amorphous SiO₂ slab with an areal density of 4.1 OH per nm², etch step (*O)SiF3 + H2O(g) → *OH + SiF3(OH)(g) (H2O breaking the last Si-O back bond; once the site has reacted with 2 HF), bonded neighbors of one Si in the initial state: F (1.56 Å), F (1.57 Å), F (1.57 Å), O (1.60 Å), lateral cell area 1.45 nm²; transition-state theory on rev-vdW-DF2//r²SCAN+rVV10 (remark: r2SCAN+rVV10 missed its lab check on barriers; one patch of a glass that a learned potential made; one site of one small amorphous model; the surface is metastable, as it has a lower form); log10 of the rate per vacant site in s⁻¹ for barrier crossing from the gas phase, 1 Torr and 25 °C -8.0; log10 of the rate per vacant site in s⁻¹ for barrier crossing from the gas phase, 1 Torr and 250 °C -4.2; log10 of the rate per vacant site in s⁻¹ for barrier crossing from the gas phase, 1 Torr and 600 °C -2.0; log10 of the rate constant (s⁻¹) from the adsorbed state at 25 °C -2.9; log10 of the rate constant (s⁻¹) from the adsorbed state at 250 °C 3.8; log10 of the rate constant (s⁻¹) from the adsorbed state at 600 °C 7.4
H/Ge(001)-(2×1), H-covered everywhere but the reaction site, reaction NH3(g) → NH2* + H* (dissociative adsorption) at the two atoms of one dimer (bare Ge and bare Ge), 2.56 nm² simulation cell; transition-state theory on rev-vdW-DF2//r²SCAN+rVV10 (remark: r2SCAN+rVV10 missed its lab check on barriers); log₁₀ of the rate of crossing the barrier from the gas, per free site, in s⁻¹, at p = 1 Torr and T = 300 °C 0.1; log₁₀ of the rate of crossing the barrier from the gas, per free site, in s⁻¹, at p = 1 Torr and T = 400 °C 0.4; log₁₀ of the rate of crossing the barrier from the gas, per free site, in s⁻¹, at p = 1 Torr and T = 500 °C 0.7; log10 of the rate constant in s⁻¹ from the adsorbed state at 300 °C 2.4; log10 of the rate constant in s⁻¹ from the adsorbed state at 400 °C 3.8; log10 of the rate constant in s⁻¹ from the adsorbed state at 500 °C 4.9
(2×1)-reconstructed Si(100) carrying one Cl on every dimer atom, etch step Cl2(g) → Cl (held as an anion, near the surface but with no covalent bond to it) + Cl (on the site's own Si and its neighbour Si), with the surface's Si-Si (the named bond) parted (the first reaction of Cl2 near the Si-Si dimer bond of (*Ge)2(*SiCl)SiCl; Ge in place of two of the site's Si neighbours), in-plane supercell area: 1.18 nm2; transition-state theory on HSE06-D3(BJ)//r²SCAN+rVV10 (remark: r2SCAN+rVV10 missed its lab check on barriers; another bond may react more easily); log10 of the rate per vacant site in s⁻¹ for barrier crossing from the gas phase, 1 Torr and 25 °C -8.3; log10 of the rate per vacant site in s⁻¹ for barrier crossing from the gas phase, 1 Torr and 250 °C -3.7; log10 of the rate per vacant site in s⁻¹ for barrier crossing from the gas phase, 1 Torr and 600 °C -1.1; log10 of the rate constant (s⁻¹) from the adsorbed state at 25 °C -1.8; log10 of the rate constant (s⁻¹) from the adsorbed state at 250 °C 3.9
hydrogen-terminated Si(001)-2×1 surface, reaction GeH3SiH3(g) + H* → GeH3* + SiH4(g) (exchange with a surface group; the molecule's Ge atom gives one of its own H atoms to the leaving group, and takes the surface's) at a surface Ge atom next to Ge, computational cell spanning 2.36 nm^2; transition-state theory on rev-vdW-DF2//r²SCAN+rVV10 (remark: not checked against measurements); base-10 logarithm of the forward reaction rate (s⁻¹ per vacant site) for the gaseous reactant at 1 Torr and 400 °C -6.1; base-10 logarithm of the forward reaction rate (s⁻¹ per vacant site) for the gaseous reactant at 1 Torr and 600 °C -4.0; base-10 logarithm of the forward reaction rate (s⁻¹ per vacant site) for the gaseous reactant at 1 Torr and 800 °C -2.6; base-10 logarithm of the forward reaction rate (s⁻¹ per vacant site) for the gaseous reactant at 1 Torr and 1000 °C -1.7; log10 of the rate constant (s⁻¹) for reaction from the adsorbed state at 400 °C 2.7; log10 of the rate constant (s⁻¹) for reaction from the adsorbed state at 600 °C 5.2